We ran LAK on r²SCAN geometries on an O atom (bonded to 1 Ga and 2 Zn; 3.12 Å from the defect) at an O vacancy (charge 0; the missing O was bonded to 1 Ga and 2 Zn; nearest metals Zn at 1.6 Å, Ga at 1.7 Å, Zn at 1.8 Å, Zn at 2.7 Å and Zn at 3.3 Å) in amorphous InGaZnO4 (remark: such values missed their lab check; a learned potential made the glass) and found that its ¹⁷O quadrupolar coupling constant C_Q is 4.38 MHz.